formula	symmetry	system	theory	remark	substitution energy E_sub [eV]
Mg2RuH4	Cmcm	Mn substituting for Ru, 1 in 8	rev-vdW-DF2	doubtful: it includes the strain energy of another functional's geometry	1.32
monoclinic Ni5As	C2/m	antimony dopant on an arsenic site, 1 in 6	PET-OMat-S (machine-learned potential)	-	0.56